Calculated properties

NbSi6C7 [#160] by PBE → DOS within ~0.4 eV of EF 0.178 states/eV per atom
L10 VIr [#123], neutral B_i, under +0.75% of biaxial strain in the (001) plane, 32-atom cell by optB88-vdW → DOS within ~0.4 eV of EF 0.933 states/eV per atom